Simulation summary

## Ca2MgSe3 (space group P-3m1)
DFT (r2SCAN) results
volumetric mass density: 3.903 g cm⁻³
average nearest-neighbor distance ⟨dNN⟩: 2.867 Å
lattice parameter a: 4.089 Å
lattice parameter c: 10.03 Å
average Se-site bond length (6 nearest neighbors): 2.894 Å